Measurements on unstrained SiC (4H, P63mc) find a thermal conductivity of 345 W/(m K) (single crystal, along c, 300 K, semi-insulating). Measurements on unstrained SiC (6H, P63mc) find a thermal conductivity of 4.9 W/(cm K), or 490 W/(m K) (in the basal plane, 298 K). Measurements on unstrained SiC (phase not stated) find a thermal conductivity of 4.9 W/(cm K) (300 K). We ran PBEsol on 2H-SiC ((11-20) in-plane biaxial strain of -1.5%) and found that its lowest zone-center optical phonon frequency (negative if imaginary) is 249.0 cm^-1, its direction-averaged lattice contribution to the thermal conductivity at 300 K is 593.0 W/m-K, its lattice thermal conductivity perpendicular to the c axis at 300 K is 617.5 W/m-K, its c-axis phonon thermal conductivity κph at T = 300 K is 543.8 W/m-K and its Tr(κL)/3 at 300 K with zero isotopic mass variance is 678.7 W/m-K.

When K3NaCl4 (space group Cmmm, no. 65) is calculated with PBEsol, the lowest zone-center optical phonon frequency (negative if imaginary) is 61.41 cm^-1, the orientationally averaged electronic relative permittivity εr,∞ is 2.431 and the direction-averaged n(0) is 1.559.

We ran r2SCAN on BaPb3S4 (space group Cmmm, no. 65) (+1.6% uniaxial deformation along [010], cell otherwise fixed) and found that its lowest zone-center optical phonon frequency (negative if imaginary) is -92.00 cm^-1.

We ran PBEsol on AlLaZnIn2 (space group I-4m2, no. 119) and found that its lowest zone-center optical phonon frequency (negative if imaginary) is -44.94 cm^-1.

We ran r2SCAN on Mg2SeTe (space group R-3m, no. 166) and found that its lowest zone-center optical phonon frequency (negative if imaginary) is 78.07 cm^-1, its direction-averaged lattice contribution to the thermal conductivity at 300 K is 2.603 W/m-K, its lattice thermal conductivity perpendicular to the c axis at 300 K is 2.495 W/m-K, its c-axis phonon thermal conductivity κph at T = 300 K is 2.820 W/m-K and its Tr(κL)/3 at 300 K with zero isotopic mass variance is 2.635 W/m-K.

We ran HSE06 on Sr3SSe2 (space group P-3m1, no. 164) (ε_[1-100] = -0.5%, uniaxial) and found that its lowest zone-center optical phonon frequency (negative if imaginary) is 77.91 cm^-1.

We ran PBEsol on Au4Ag2ZnCd (space group I4/mmm) (+1% uniaxial strain along [110]) and found that its lowest zone-center optical phonon frequency (negative if imaginary) is 56.24 cm^-1.

When CoCu5 (space group P4/mmm, no. 123) (+2.25% uniaxial deformation along [001], cell otherwise fixed) is calculated with PBEsol, the lowest zone-center optical phonon frequency (negative if imaginary) is 84.73 cm^-1.

When Sc2Pb (space group P63/mmc, no. 194) (in the Sc2Sn lattice) is calculated with PBEsol, the lowest zone-center optical phonon frequency (negative if imaginary) is 56.08 cm^-1.

When Ti3TaIn2 (space group P4/mmm, no. 123) (at a pressure of 7.5 GPa) is calculated with MACE-MPA-0 (machine-learned potential), the lowest zone-center optical phonon frequency (negative if imaginary) is 90.61 cm^-1.

When SnPb5Te6 (space group P-31m, no. 162) is calculated with LDA, the lowest zone-center optical phonon frequency (negative if imaginary) is 36.25 cm^-1.

We ran WC on Ba2Ag (space group P-3m1) and found that its lowest zone-center optical phonon frequency (negative if imaginary) is 60.63 cm^-1.

We ran AM05 on La2MgZnN (space group P4/mmm, no. 123) (at a pressure of 4.5 GPa) and found that its lowest zone-center optical phonon frequency (negative if imaginary) is 33.51 cm^-1.

When In3AlSe6 (space group R3, no. 146) ((0001) in-plane biaxial strain of -0.75%) is calculated with r2SCAN, the lowest zone-center optical phonon frequency (negative if imaginary) is 53.24 cm^-1.

We ran PET-MAD-S 1.6 (machine-learned potential) on CuY3N (space group Pm-3m, no. 221) and found that its lowest zone-center optical phonon frequency (negative if imaginary) is 49.20 cm^-1.

When K2ThSnS4 (space group P2/m) (on the lattice of Rb2ThSnS4) is calculated with PBEsol, the lowest zone-center optical phonon frequency (negative if imaginary) is 41.12 cm^-1.